At the harmonic transition-state theory on RPBE//rev-vdW-DF2 level, the reaction Ru(acac)2(CO)2* + O* → Ru(acac)(CO)2* + CH3C(O)2CHC(CH3)O* on Ru(0001) precovered with 5.0 O per nm² (1.59 nm² cell, acac: acetylacetonate) (remark: a lower path, on which other bonds change too, may exist; only an estimate, as no saddle converged; may be too fast, as any rise to the separated fragments isn't counted) shows a log10 k_fwd (s⁻¹ per site, unit coverages) at 200 °C of 1.7, a log10 k_fwd (s⁻¹ per site, unit coverages) at 300 °C of 3.8 and a log10 k_fwd (s⁻¹ per site, unit coverages) at 400 °C of 5.3.